First-principles data

Q: What does vdW-DF-cx give for orthorhombic Hf3Pt5 (space group Pbam) (at the lattice parameters of Hf3Rh5) (remark: doubtful: the average over energy may be far from the value at the Fermi level itself, and can even change the other way)?
A: The density of states within about 0.4 eV of the Fermi level is 0.557 states/eV per atom.